Simulation summary

* benzaldehyde adsorbed on amorphous HfO2 with 6.7 OH per nm², coverage 0.84 per nm², intact: r²SCAN+rVV10 (remark: one small patch, and a learned potential made the glass) shortest bond from adsorbate O to surface Hf 2.36 Å, largest change in C-O bond length on adsorption 0.021 Å, largest change in C-C bond length on adsorption -0.019 Å, largest change in C-H bond length on adsorption -0.015 Å